Simulation summary

With r²SCAN, we obtain for 3C-germanium carbide a calculated density of 5.90 g/cm3, an E_hull (compound itself excluded from the hull) of 368 meV atom⁻¹ and a cohesive energy Ec of 5.38 eV atom⁻¹.
Calculations on Ag1 Bi1 Se1 Te1 [R3m, rhombohedral] with PBEsol yield a calculated density of 8.40 g/cm3, an E_hull (compound itself excluded from the hull) of 32 meV atom⁻¹ and a density of states at the Fermi level of 0.04 per eV per atom.
Calculations on NaMg3NbAs4 [P-43m] (temperature: 600, bands: hse06, carriers: holes, doping: 19) with r2SCAN's bands fitted to HSE06's (with spin-orbit coupling) yield an input bandgap (HSE06+SOC) of 1.88 eV.
With r²SCAN, we obtain for the (210) surface plane of Ir1 Si1 V6 [P-4m2, tetragonal] a γ_surf of 2.94 J/m^2.
Calculations on beta-calcium tetraborate with r²SCAN yield an enthalpy of formation of -2.80 eV atom⁻¹. In experiments on CaB4O7 (amorphous), the formation enthalpy is -790.48 kcal/mol.
Calculations on F12 Mo5 N12 Ni3 Si6 [Pm, monoclinic] with HSE06 yield a calculated electronic band gap Eg with SOC included of 1.88 eV.
With r²SCAN, we obtain for B3 Cu1 K1 Se1 [I4/mmm, tetragonal] an average volume per atom of 14.0 Å^3/atom.
With r²SCAN, we obtain for β-trilithium tantalate [C2/c, monoclinic] an elastic shear modulus of 65 GPa and a modulus of elasticity in tension of 161 GPa.
With r2SCAN, from the Fermi surface, we obtain for Al3 Ga3 In1 [I4mm, tetragonal] a mean plasma frequency of 9.60 eV.
Calculations on Ca2 Hf3 O8 [C2/m, monoclinic] with PBE0 yield a high-frequency dielectric constant ε∞ of 3.39, a lowest optical phonon frequency ω_opt(Γ) of 91 cm-1 and a highest phonon frequency at Γ with the non-analytical term correction of 682 cm-1.
With r2SCAN+rVV10, we obtain for Ag1 Al4 K3 O8 [P21/c, monoclinic] a calculated E_gap of 2.87 eV.
Calculations on Hf2 Hg1 Os5 Ti4 [P4/mmm, tetragonal] with PBEsol yield an elastic shear modulus of 95 GPa and a modulus of elasticity in tension of 246 GPa.
Calculations on Bi3 Na1 S5 [P-1, triclinic] with DD-RSH-CAM with spin-orbit coupling yield a calculated E_gap of 1.38 eV.
Calculations on Cu2 O11 Ta4 [P2/c, monoclinic] with r2SCAN+U yield an enthalpy of formation of -2.71 eV atom⁻¹.
With r²SCAN, we obtain for the (10-14) surface of YNbB4 [P6/mmm] a γ_surf of 2.17 J/m^2.
With a fit to the RPA's screening (on r2SCAN's bands), we obtain for Ba3 O9 Y4 [P6322, hexagonal] a screening parameter μ of 1.35 Å⁻¹.